DFT results

| compound | space group | system | method | remark | result |
|---|---|---|---|---|---|
| amorphous Al2O3 with 7.2 OH per nm² | - | MoO2Cl2 adsorbed on a full inhibitor layer of acetic acid (bound by AcOH + OH* → C2H3O2* + H2O; 5.4 per nm²), less one molecule per cell,, 1.11 nm² cell, gas at 10 Pa | transition-state theory on rev-vdW-DF2//r²SCAN+rVV10 | not checked against measurements; one patch of a glass that a learned potential made; the reference layer relaxed to a lower form; the slab has a lower form; with estimated vibrations | log10 of the equilibrium fractional coverage by the intact molecule, ignoring reactions (400 °C) -7.0 |
| clean RuAl(110) | - | surface Ru atom (bonded to 6 Al and 4 Ru, and to N of the adsorbate; 0.2 Å above the adsorbate-free surface's top heavy atom) beside intact adsorbed SiH3(NMe2), coverage 1.00 per nm² | r²SCAN+rVV10 | at best metastable, as a reacted form is lower | shortest bond length Ru-Al 2.58 Å; longest bond length Ru-Al 2.71 Å; shortest bond length Ru-Ru 3.00 Å; longest bond length Ru-Ru 3.13 Å; bond length Ru-N (to the adsorbate) 2.31 Å |
| layer of C adatoms on the Al-terminated (110) surface of Al3Ti | - | 1.4 nm² cell | RPBE//rev-vdW-DF2 | not checked against measurements; the surface itself rearranges | mean formation energy per adsorbate (10.7 per nm², against CH4(g) and H2(g)) 2.18 eV; mean formation energy per adsorbate (12.1 per nm², against CH4(g) and H2(g)) 2.18 eV; mean formation energy per adsorbate (12.9 per nm², against CH4(g) and H2(g)) 2.21 eV |
| a-InGaZnO (In:Ga:Zn = 1:3:6) | - | In atom (neighbours O at 2.13, 2.13, 2.15, 2.16, 2.23 and 2.27 Å; nearest metal Zn at 3.07 Å; 3.29 Å from the defect) at an O vacancy holding one H (charge 0; as H on metal; the missing O was bonded to 1 Ga and 3 Zn; nearest metals Ga at 1.8 Å, Zn at 2.0 Å, Zn at 2.0 Å, Zn at 2.6 Å and In at 3.3 Å) | LAK on r²SCAN geometries | not checked against measurements; a learned potential made the glass; the isotropic part lacks core polarization; this form is never the stable one in HSE06 | isotropic ¹¹⁵In hyperfine coupling 42.2 MHz; principal ¹¹⁵In hyperfine value (smallest in size) 40.1 MHz; principal ¹¹⁵In hyperfine value (middle in size) 40.2 MHz; principal ¹¹⁵In hyperfine value (largest in size) 46.3 MHz |
| gaseous (tert-butylimido)tris(ethylmethylamido)tantalum (Ta(NtBu)(NEtMe)3) | - | Ta atom (bonded to 4 N), isolated molecule | HSE06 ΔSCF on r²SCAN+rVV10 geometries | its lab check passed, but lacked some of these elements; less sure for a transition metal in a compound | core-level Ta 4f7/2 binding-energy shift (relative to Ta bonded to 5 Cl in gaseous TaCl5) -5.02 eV |
| free-standing (001) slab of tetragonal (P42/nmc) ZrO2 with 4 cation layers | - | indexed on a 3.6 × 3.6 × 5.2 Å cell, with 2 H2O taken up on each face per 26 Å² cell | r²SCAN+rVV10 | not checked against measurements; the film left that phase as it relaxed, and what it became depends on the search | effective coordination number in cation layer 1 (counted from the surface, mean of both faces) 7.8; effective coordination number in cation layer 2 (counted from the surface, mean of both faces) 6.7 |
| CH3C(C)CH2* + O* → CH3C(C)CH* + OH* on W(110) | - | - | RPBE//rev-vdW-DF2 | - | activation barrier from the separately adsorbed reactants 1.29 eV |
| antiparallel bilayer of MoSe2 on WSe2 sliding from AbA BaB to AbA CbC stacking | - | sites lettered from the bottom, anions in capitals, strained to a common lattice | optB86b-vdW | not checked against measurements; sensitive to the choice of valence shells | interlayer binding energy (in AbA BaB stacking) 25.22 meV/Å²; sliding barrier (out of AbA BaB stacking) 27.66 meV per unit cell; sliding barrier per area (out of AbA BaB stacking) 2.944 meV/Å²; sliding barrier (out of AbA CbC stacking) 3.96 meV per unit cell; peak interlayer shear stress (out of AbA BaB stacking) 613 MPa |
| polar orthorhombic (Pca21) Hf0.5Zr0.5O2 with La on 3.12% of the cation sites, Sc on 3.12% of the cation sites and compensating vacancies on 1.56% of the O sites | - | stress-free, one quasi-random Hf15Zr15LaScO63 cell | hybrid DFT (HSE06) | not checked against measurements | Hill bulk modulus 204 GPa; Hill shear modulus 105 GPa |
| dissociative attachment process e + H2NO → H⁻ + HNO in the gas phase | - | - | r²SCAN-D4//ωB97X-D3(BJ) | not checked against measurements | thermochemical threshold energy at 0 K 2.28 eV |
| a-Si3N4 with an areal density of 4.3 per nm² for NH2 and 4.3 per nm² for NH | - | MoO2Cl2 adsorbed on a full inhibitor layer of phenol (bound by phenol → C6H5O* + H*; 1.7 per nm²), less one molecule per cell,, 1.16 nm² cell | transition-state theory on r²SCAN+rVV10 | not checked against measurements; one patch of a glass that a learned potential made; the slab has a lower form; with estimated vibrations | Arrhenius activation energy of molecular desorption (400 °C) 1.39 eV; log10 of the prefactor of molecular desorption in s⁻¹ (400 °C) 18.6; log10 of the rate constant of molecular desorption in s⁻¹ (250 °C) 5.2; log10 of the rate constant of molecular desorption in s⁻¹ (400 °C) 8.2; log10 of the rate constant of molecular desorption in s⁻¹ (550 °C) 10.1 |
| the gas-phase dissociative ionization e⁻ + LaCl3(PH3) → LaCl3 + PH3⁺ + 2 e⁻ | - | - | r²SCAN-D4//ωB97X-D3(BJ) | not checked against measurements | thermochemical threshold energy at 0 K 10.32 eV |
| aqueous Si-O scission with H2SO4 as the etching species (Si(OH)3-OSiH3 cluster for SiO2) | - | 3 further explicit waters, etchant at 1 mol/L, its parts already together, associative path | ωB97M-V/C-PCM//B3LYP-D4 | this method missed its lab check | Gibbs energy of the reactant complex relative to the separated reactants (25 °C) 7.5 kJ/mol; Gibbs energy of the intermediate relative to the separated reactants (adduct, 25 °C) 61.5 kJ/mol; Gibbs energy of the second transition state relative to the separated reactants (Si-O breaks, 25 °C) 65.0 kJ/mol; Gibbs energy of the product complex relative to the separated reactants (25 °C) 32.5 kJ/mol |
| pristine rutile SnO2(110) | - | reaction Sn* + CH3COOH(g) → Sn(CH3COO)* + H* (on O) at a top Sn atom (originally bonded to 5 O), 1.29 nm² cell | RPBE//r²SCAN+rVV10 | not checked against measurements; sensitive to the slab's thickness | reaction energy of the ligand's uptake -1.68 eV |
| gaseous Ir(CNMe) | - | name: (methyl isocyanide)iridium | CCSD(T)//ωB97X-D3(BJ) | not checked against measurements; includes a large, rough spin-orbit shift | vertical electron affinity 0.52 eV; adiabatic electron affinity 1.12 eV; anion vertical detachment energy 1.34 eV |
| Zr3Cu4Si2 | P-62m | r2SCAN structure | DFT (r2SCAN) | - | ballistic conductance per area (across the (0001) plane) 0.237 ×10¹⁵ S/m²; ballistic conductance per area (across the (10-10) plane) 0.232 ×10¹⁵ S/m²; ballistic conductance per area (across the (11-20) plane) 0.228 ×10¹⁵ S/m²; ballistic conductance per area (across the (10-11) plane) 0.248 ×10¹⁵ S/m² |
| amorphous InGaZnO4 (a-InGaZnO4) | - | O atom (bonded to 1 In and 2 Ga; 3.83 Å from the defect) at interstitial H (charge +1; as a hydroxyl; nearest metals Zn at 2.3 Å, Ga at 2.4 Å, Zn at 2.8 Å, In at 3.0 Å and Ga at 3.1 Å) | LAK on r²SCAN geometries | such values missed their lab check; a learned potential made the glass; the structure isn't a minimum in HSE06; includes a lasting rearrangement of the glass | quadrupole coupling C_Q of ¹⁷O 4.95 MHz |
| a free-standing (110) film of 18 cation layers cut from anatase (I41/amd) TiO2 | - | bare | LDA on r²SCAN+rVV10 geometries | not checked against measurements | surface energy (mean of both faces) 1.43 J/m2; magnitude of the difference between its faces' vacuum levels 0.00 eV |
| gas-phase reaction RuOF → RuF + O | - | - | a collision-limit estimate on r²SCAN-D4//PBE0-D3(BJ) with Lindemann falloff | not checked against measurements; a ground state's spin is unsure; spin-orbit coupling is treated only roughly | log10 of an upper bound on the rate constant in s⁻¹ (300 °C, in 100 Pa of N2) -38.7 |
| wurtzite AlN with B on 16.7% of the cation sites | - | (0001) film at -1% biaxial strain, one quasi-random Al40B8N48 cell, single domain | DFT (PBEsol) | not checked against measurements | elastic constant C11 433 GPa; elastic constant C12 160 GPa; elastic constant C13 119 GPa; elastic constant C33 401 GPa; elastic constant C44 119 GPa |
| LiTaO3 | R3c | LiNbO3-type structure, in shear on (0001) along [1-100], other stresses relaxed | RPBE | - | true shear stress (at 14% shear strain) 3.74 GPa |
| the aqueous cleavage of the Ge-Ge bond of Ge(SiH3)2(OH)-GeH3 (a cluster model of SiGe) by F⁻ | - | 3 further explicit waters, etchant at 1 mol/L, direct path with no adduct | ωB97M-V/SMD//B3LYP-D4 | this method missed its lab check; no saddle was found, so a constrained structure stands in for it | electronic energy of the first transition state relative to the separated reactants (Ge-F forms and Ge-Ge breaks) 50.4 kJ/mol |
| the gas-phase dissociative electron attachment e⁻ + AsH2(OH) → AsH(OH)⁻ + H | - | - | PBE0-D3(BJ)//ωB97X-D3(BJ) | not checked against measurements | thermochemical threshold energy at 0 K 1.95 eV |
| amorphous Ga-Zn oxide (Ga:Zn = 1:1) | - | Zn atom (neighbours O at 1.95, 2.00, 2.07 and 2.14 Å; nearest metal Ga at 2.98 Å; 4.01 Å from the defect) at an O vacancy (charge +1; the missing O was bonded to 2 Ga and 1 Zn; nearest metals Ga at 1.5 Å, Ga at 2.0 Å, Zn at 2.1 Å, Ga at 3.3 Å and Ga at 3.4 Å) | LAK on r²SCAN geometries | not checked against measurements; a learned potential made the glass; the isotropic part lacks core polarization; this form is never the stable one in HSE06 | isotropic ⁶⁷Zn hyperfine coupling 10.0 MHz; principal ⁶⁷Zn hyperfine value (smallest in size) 9.2 MHz; principal ⁶⁷Zn hyperfine value (middle in size) 9.5 MHz; principal ⁶⁷Zn hyperfine value (largest in size) 11.4 MHz |
| loss of hydrogen to the surface, cyclo[CH2CH2CH2CH2CH2]* → cyclo[CH2CH2CH2CH2CH]* + H*, on Ru/Si-terminated CsCl-type RuSi(110) | - | - | optB88-vdW//rev-vdW-DF2 | not checked against measurements | reaction energy (each species adsorbed separately) 0.53 eV |
| CH3OH adsorbed on Ir(111) | - | - | detailed balance with unit sticking on optB88-vdW//rev-vdW-DF2 | the same calculation in rev-vdW-DF2 missed its lab check on binding energies | log10 of the desorption rate constant in s⁻¹ (200 °C) 9.4; log10 of the desorption rate constant in s⁻¹ (300 °C) 10.5; log10 of the desorption rate constant in s⁻¹ (400 °C) 11.3 |
| interstitial H near the interface of amorphous Al2O3 on amorphous InGaZnO4 | - | 1.7 Å into the amorphous InGaZnO4 from interface 1, bonded to 1 O at charge +1, bonded to 1 Ga + 1 In at charge -1 | DFT (r2SCAN) | one site in one model; shallow levels aren't counted | stable charge across the gap of amorphous InGaZnO4 1 e |
| a free-standing (011) film of 4 cation layers cut from polar orthorhombic (Pca21) HfO2 | - | polar axis c, with 3 H2O taken up on each face and 1 × (H⁺ taken off on the positive face and H⁺ added on the negative face) per 37 Å² cell | one-shot HSE06 on r²SCAN+rVV10 orbitals and geometries | not checked against measurements; some molecules are loosely bound and turn easily; sensitive to the arrangement of H; the k-mesh can miss a band edge | ionisation energy (polarization's positive face) 7.31 eV; ionisation energy (polarization's negative face) 7.45 eV; electron affinity (polarization's positive face) 1.04 eV; electron affinity (polarization's negative face) 1.18 eV; calculated band gap (counting any surface states) 6.27 eV |
| surface reaction CHCHC_ads → CCHC_ads + H_ads on single-crystal Ni(111) | - | - | harmonic transition-state theory on RPBE//rev-vdW-DF2 | - | log10 of the forward rate constant in s⁻¹ (200 °C) 5.0; log10 of the forward rate constant in s⁻¹ (300 °C) 6.5; log10 of the forward rate constant in s⁻¹ (400 °C) 7.5; log10 of the backward rate constant in s⁻¹ (300 °C, per site at unit coverages) 7.7 |
| HfZrO4 | P2_1 | hydrogen interstitial defect, an ordered alloy | hybrid DFT (HSE06) | a lower state may be missing; the carriers may be the host's own; a further charge may be stable | highest stable charge 1 e; lowest stable charge -1 e |
| F atom loss from gaseous HCOF to form HCO | - | - | r²SCAN-D4//ωB97X-D3(BJ) | not checked against measurements | bond dissociation energy at 0 K 5.12 eV |
| Ta(NH2)(HF)F* → Ta(NH2)F* + HF* on TaN(10-11) (ε phase, N-term.) | - | - | harmonic transition-state theory on optB88-vdW//rev-vdW-DF2 | the same calculation in rev-vdW-DF2 missed its lab check on barriers; freeing the products takes more than this barrier; a reactant or product has no intact minimum | log10 of the forward rate constant in s⁻¹ (200 °C) 12.1; log10 of the forward rate constant in s⁻¹ (300 °C) 12.3; log10 of the forward rate constant in s⁻¹ (400 °C) 12.4 |